First-principles data

1. tetragonal Ag₂MoPd₉ [No. 123], neutral Pd monovacancy (V_{Pd}) (site 1 of 4), supercell size: 24 atoms, reference: pure elements: optB88-vdW (remark: doubtful: it includes the strain energy of another functional's geometry) E_form 1.44 eV
2. cubic FeSSe [No. 198], neutral Se monovacancy (V_{Se}), supercell size: 24 atoms, reference: pure elements: SevenNet-0 (machine-learned potential) E_form 2.51 eV
3. Ga6PAs3Sb2 [C222], neutral As-on-Ga antisite (next to 2 As and 2 Sb), 24-atom cell, from the pure elements: r²SCAN E_form 1.88 eV
4. monoclinic B₂Ba₃Pt₇ [No. 12], neutral Pt monovacancy (V_{Pt}) (13-fold site), supercell size: 36 atoms, reference: pure elements: r²SCAN E_form 1.90 eV
5. hexagonal Al₂Hf₆Ru [No. 189], neutral Ru on the Al site (Ru_{Al}), supercell size: 27 atoms, reference: pure elements: LDA (remark: doubtful: it includes the strain energy of another functional's geometry) E_form 0.66 eV
6. tetragonal Ag₄Ti₃ [No. 139], neutral Ag monovacancy (V_{Ag}) (next to 9 Ag and 5 Ti), Ag-rich case, periodic cell with 35 atoms: r²SCAN E_form 1.04 eV
7. monoclinic S₃Se₅TaW₃ [No. 6], neutral S monovacancy (V_{S}) (site 1 of 3), supercell size: 24 atoms, reference: pure elements: HSE06+D3(BJ) (remark: doubtful: it includes the strain energy of another functional's geometry) E_form 3.87 eV
8. monoclinic ClN₂Sr₂ [No. 15], neutral Cl on the N site (Cl_{N}), supercell size: 30 atoms, reference: pure elements: PBEsol E_form 0.85 eV
9. trigonal ILiO₃ [No. 143], neutral I monovacancy (V_{I}), supercell size: 30 atoms, reference: pure elements: PBEsol E_form 6.65 eV
10. tetragonal AgPt₆W [No. 123], neutral Pt monovacancy (V_{Pt}) (next to 8 Pt and 4 W), supercell size: 32 atoms, reference: pure elements: LAK (remark: doubtful: it includes the strain energy of another functional's geometry) E_form 0.29 eV
11. PdNi2Ge2Si [P4mm], neutral Ge vacancy (next to 4 Ni, 4 Pd and 1 Si), 24-atom cell, from the pure elements: r²SCAN E_form -0.22 eV
12. tetragonal Ge₂PtZr₂ [No. 127], neutral Pt monovacancy (V_{Pt}), supercell size: 30 atoms, reference: pure elements: HSE06 (remark: doubtful: it includes the strain energy of another functional's geometry) E_form 2.92 eV
13. V2Ru3In [P4/mmm], neutral In-on-V antisite, 24-atom cell, from the pure elements: r²SCAN (remark: doubtful: it includes the strain energy of another functional's geometry) E_form 1.19 eV
14. cubic PuRh₃ [No. 221], neutral Pu on the Rh site (Pu_{Rh}), Pu-rich case, periodic cell with 32 atoms: r²SCAN (remark: doubtful: it includes the strain energy of another functional's geometry) E_form -17.98 eV
15. tetragonal Au₆CuPd [No. 123], neutral Au on the Cu site (Au_{Cu}), supercell size: 32 atoms, reference: pure elements: HSE06 (remark: doubtful: it includes the strain energy of another functional's geometry) E_form 0.25 eV
16. PdAl3 [Pnma], neutral Al vacancy (site 2 of 2), 32-atom cell, Pd-rich: MACE-MPA-0 (machine-learned potential) E_form 0.47 eV